Computed values

added Ti atom in a-Ta50Si20N30, geometry-optimized from the largest cavities, site average / RPBE on r²SCAN geometries (remark: not checked against measurements; a learned potential made the glass) / solution energy with respect to elemental bulk Ti -0.97 eV
AlN with 8.33% cation-site Sc doping in the layered-hexagonal (h-BN-type) phase, layers held planar, in-plane cell vectors of the wurtzite phase's (0001) plane scaled by -1% biaxial strain, one special quasi-random Al44Sc4N48 cell / r²SCAN+rVV10 / effective coordination number of aluminum 3.4 / average bond distance of Al to its bonded neighbors 1.803 angstrom / effective coordination number of scandium 4.2 / average bond distance of Sc to its bonded neighbors 1.997 angstrom / effective coordination number of nitrogen 3.3 / average bond distance of N to its bonded neighbors 1.812 angstrom
amorphous In-Ga-Zn oxide (In:Ga:Zn = 3:2:1), O atom (bonded to 2 In and 2 Ga at 1.83 to 2.57 Å), defect-free, quenched sample 2 / DFT-r2SCAN (remark: such values missed their lab check; a learned potential made the glass; the sign means little, as η is near 1) / ¹⁷O quadrupole coupling constant (C_Q) -2.85 MHz / quadrupole asymmetry parameter η 0.96
layered hexagonal AlN alloyed with Mg and V (4.17% and 2.08% of the cation sublattice, respectively), flat layers imposed, zero stress, one Al45Mg2VN48 special quasirandom structure (SQS) / r²SCAN+rVV10 (remark: not checked against measurements) / lattice constant a 3.300 angstrom / lattice constant c 4.146 angstrom
amorphous In-Zn mixed oxide with a molar In-to-Zn ratio of 1:2, O atom (neighbours Zn at 2.03 Å (which has 5 O), In at 2.15 Å (6 O), Zn at 2.17 Å (5 O), In at 2.20 Å (5 O); 2.46 Å from the defect) at interstitial H (charge 0; as H on metal; nearest metals Zn at 2.2 Å, In at 2.5 Å, In at 2.6 Å, In at 2.9 Å and Zn at 3.0 Å) / LAK on r²SCAN geometries (remark: a learned potential made the glass; the structure isn't a minimum in HSE06; this form is never the stable one in HSE06) / atomic s spin population ρs in the PAW sphere 0.002 electrons / on-site p spin magnetisation within the PAW radius 0.077 electrons
IrO2(ads) → IrO(ads) + O(ads) on the Ir(211) surface / harmonic transition-state theory on RPBE//rev-vdW-DF2 / log10 of the rate constant of the forward reaction in s⁻¹ at 200 °C 12.0 / log10 of the rate constant of the forward reaction in s⁻¹ at 300 °C 12.2 / log10 of the rate constant of the forward reaction in s⁻¹ at 400 °C 12.4 / log₁₀(k_−1/s⁻¹), reverse step, per site with θ = 1 for each reacting adsorbate, T = 300 °C 1.2
monoclinic Hf0.5Zr0.5O2 (P21/c) with 6.25% of its metal sites occupied by Sn and 3.12% of its O sites empty, the vacancies being uncompensated, zero stress, one Hf15Zr15Sn2O62 special quasirandom structure (SQS) / HSE06 on r²SCAN+rVV10 geometries (remark: not checked against measurements) / ΔE relative to the polar Pca2_1 phase -41.8 meV per formula unit
reactant complex of the gas-phase ligand exchange Pt(CH3)2(cod) + AlCl3 → Pt(CH3)(cod)Cl + Al(CH3)Cl2, singlet; cod: 1,5-cyclooctadiene / ωB97X-D3(BJ) / ΔS with respect to the free reactants at 298 K and 1 bar -177.3 J/(mol K) / platinum–aluminum interatomic distance for the additional bond joining the reactants 2.53 angstrom / Pt-Al Mayer bond order (extra bond between the reactants) 0.51 / net Hirshfeld charge on the first reactant moiety 0.41 e
the gas-phase dissociative electron attachment e⁻ + SiMe(OMe) → SiMe + OCH3⁻ / r²SCAN-D4//ωB97X-D3(BJ) (remark: not checked against measurements) / thermochemical threshold at 0 K 3.07 eV
reaction Rh(Me-amd)(CO)2(g) + N2H4(g) → Rh(s) + 4 HCN(g) + 2 CO(g) + 9/2 H2(g), Me-amd: N,N'-dimethylacetamidinate / rev-vdW-DF2 (remark: this method missed its lab check, putting depositions too far uphill) / electronic energy of reaction 7.29 eV / free energy change of the reaction at 200 °C, 1 bar of each gas 0.37 eV / free energy change of the reaction at 300 °C, 1 bar of each gas -0.79 eV / free energy change of the reaction at 400 °C, 1 bar of each gas -1.96 eV
anatase TiO2 supercell of 8 formula units with 2 Ga and 1 Mo substituting for Ti, lowest-energy ordering found, mechanically free, monoclinic Cm, ideal anatase axes chosen so that a ≤ b / PBEsol on r²SCAN+rVV10 geometries (remark: not checked against measurements) / mean Born dynamical charge of titanium in the a direction 6.27 e / avg. Ti Born effective charge (BEC, bb component) 6.11 e / average Born effective charge of Ti along the c axis 5.39 e / mean Born dynamical charge of gallium in the a direction 4.20 e / avg. Ga Born effective charge (BEC, bb component) 4.32 e / average Born effective charge of Ga along the c axis 3.76 e
low-density a-InGaZnO4 (ρ = 4.75 g/cm³), O atom (neighbours Ga at 1.86 Å (which has 4 O), Ga at 1.88 Å (3 O), In at 2.15 Å (5 O); 2.36 Å from the defect) at an O vacancy (charge +1; the missing O was bonded to 2 In and 1 Ga; nearest metals Ga at 1.7 Å, In at 2.3 Å, In at 2.3 Å, Ga at 3.3 Å and Zn at 3.3 Å) / HSE06 on r²SCAN geometries (remark: not checked against measurements; a learned potential made the glass; this form is never the stable one in HSE06) / A_iso(¹⁷O) -134 MHz / smallest-magnitude principal value of the ¹⁷O hyperfine tensor -126 MHz / ¹⁷O hyperfine coupling Ayy (intermediate-magnitude principal value) -128 MHz / ¹⁷O hyperfine tensor eigenvalue of greatest magnitude -149 MHz
amorphous SiO2 with 4.1 OH/nm², reaction C4H12NSi* + H2 → C4H13NSi + H* at a full inhibitor layer of bis(dimethylamino)dimethylsilane (bound by SiMe2(NMe2)2 + H* → SiC4H12N* + C2H7N; 2.1 per nm²), 1.45 nm² surface unit cell / optB88-vdW//r²SCAN+rVV10 (remark: r2SCAN+rVV10 missed its lab check on layers' densities and losses; one patch of a glass that a learned potential made; the slab has a lower form) / energy barrier with respect to the adsorbed state 2.55 eV / apparent barrier (transition state vs. separated reactants) 2.44 eV / reaction energy to the adsorbed products, relative to the separated reactants 1.02 eV / net reaction energy with reactants and products at infinite separation 1.88 eV / desorption energy of the gaseous by-product 0.86 eV
reaction of Si(CH3)(OH)2–NHSiH3 (model compound for SiCN) with HF and the H3O⁺ ion that cleaves the Si–N linkage in water, microsolvated by 3 additional H2O, c(preassociated etchant) = 1 mol/L, associative path / ωB97M-V/SMD//B3LYP-D4 (remark: this method missed its lab check) / ΔG of the reactant complex vs. separated reactants (25 °C) 8.7 kJ/mol / ΔG(separated reactants → TS1) for Si-F formation with 2 H transfers at 25 °C 21.0 kJ/mol / relative Gibbs energy of intermediate 1 (adduct, 25 °C, separated reactants = 0) -10.3 kJ/mol / Gibbs free energy of the second intermediate (adduct) relative to the separated reactants at 25 °C -6.4 kJ/mol / free energy of the product complex with respect to the isolated reactants at 25 °C -71.1 kJ/mol
5-layer stack of MoS2 in AbA BcB CaC BcB CbC stacking, sites labeled bottom to top, uppercase for anions and lowercase for cations / HSE06-D3(BJ) on r²SCAN+rVV10 geometries (remark: not checked against measurements) / out-of-plane potential difference (top minus bottom, in vacuum) -50.9 mV / vertical 2D polarization (up is positive) -0.451 pC/m
Si(100)-(2×1), with one H on each dimer atom, C atom (in C3H9HfO3; bonded to 3 H and O; one of 3 alike) of the adsorbed product of the step Si-H* + Hf(OMe)4 → Si-Hf(OMe)3* + MeOH, coverage 0.85 per nm² / r²SCAN+rVV10 (remark: the product may have lower forms) / d_C-H 1.09 angstrom / d_C-O 1.40 angstrom / height above the topmost non-hydrogen atom of the adsorbate-free surface 3.8 angstrom
decomposition of surface-bound W(CH3C(CH2)(CH3)N) to adsorbed W and adsorbed CH3C(CH2)(CH3)N on tungsten (110) / r²SCAN+rVV10//rev-vdW-DF2 (remark: this method puts whole depositions too far uphill) / reaction energy with each species adsorbed separately -0.36 eV
NHNH adsorbed on Hf/N-terminated HfN(100) / r²SCAN+rVV10//rev-vdW-DF2 (remark: the same calculation in rev-vdW-DF2 missed its lab check on binding energies; the program warned about an electronic state) / harmonic free energy of adsorption at 10 Pa and 200 °C -2.24 eV / harmonic free energy of adsorption at 10 Pa and 300 °C -1.99 eV / harmonic free energy of adsorption at 10 Pa and 400 °C -1.74 eV
wurtzite Al0.67Sc0.33N:O with 12.5% anion-site substitution and 4.17% of cation sites vacant for charge compensation, zero stress, one Al30Sc16N42O6 special quasirandom structure (SQS) / r²SCAN+rVV10 / mean BEC of Al perpendicular to c 2.62 e / mean Z*zz of Al (z ∥ c) 2.72 e / mean BEC of Sc perpendicular to c 3.07 e / mean Z*zz of Sc (z ∥ c) 3.32 e / mean BEC of N perpendicular to c -2.74 e / mean Z*zz of N (z ∥ c) -2.82 e
Si0.5Ge0.5(100), with OH on each dimer's Si and H on its Ge, on alternate sides of the row, reaction O-H* + HfCl4 → O-HfCl3* + HCl (first ligand exchange), surface cell area 1.22 nm² / ωB97M-V//r²SCAN+rVV10 (remark: not checked against measurements; one random arrangement of the alloy) / ΔE_ads before reaction (negative if bound) -1.34 eV / net reaction energy including product desorption, from separated reactants to separated products -0.45 eV / reaction energy to the adsorbed product state, referenced to the separated reactants, before desorption -0.90 eV / desorption energy of the gaseous product 0.44 eV
the aqueous reaction H2SO4 + Sn(OH)2(CH3)(OSn(OH)2(CH3)) → Sn(OH)3(CH3) + Sn(OH)2(CH3)(OS(O)2(OH)), undissociated molecules at 1 mol/L in pure water, no explicit solvent / r²SCAN-D4/SMD//B3LYP-D4 (remark: checked against only a few measurements) / Gibbs free energy of reaction at 25 °C -41.6 kJ/mol
reaction Ru(EtCp)(dmpd)* + H* → Ru(EtCp)* + Hdmpd* on Ru(0001) precovered with 10.1 H per nm², 1.59 nm² cell, Hdmpd: 2,4-dimethyl-1,3-pentadiene, dmpd: 2,4-dimethylpentadienyl / r²SCAN+rVV10//rev-vdW-DF2 (remark: the same calculation in rev-vdW-DF2 missed its lab check on clean surfaces' barriers; the barrier may be too high, as the path starts above the reactants' lowest state; the search may have missed a lower arrangement of the layer; the path may rise further; only an estimate, as no saddle converged) / ΔE‡ from the separately adsorbed reactants 1.40 eV
the gas-phase dissociation FeF(CO)3 → FeF(CO)2 + CO / ωB97M-V//ωB97X-D3(BJ) (remark: not checked against measurements; a ground state's spin is unsure) / BDE at 0 K 0.71 eV
4H-CSi, (V_Si–F_C) defect complex, lowest-energy structure taken separately for each charge / DFT-r2SCAN (remark: not checked against measurements) / defect relaxation volume in charge state -1 at EF = E_VBM 4.3 Å3 / charge-state -1 relaxation volume, Fermi level pinned to the conduction band edge 4.0 Å3 / dΔE_f/dε for (001) in-plane biaxial strain (positive in tension), q = -1, εF = 0 at the VBM -62 meV/% / lowest slope of formation energy vs. tensile strain among defect orientations, uniaxial stress along [100], charge -1, Fermi level at the valence band maximum -26 meV/% / maximum strain derivative of the defect formation energy over orientations, uniaxial tension along [100], charge state -1, Fermi level at the VBM -23 meV/%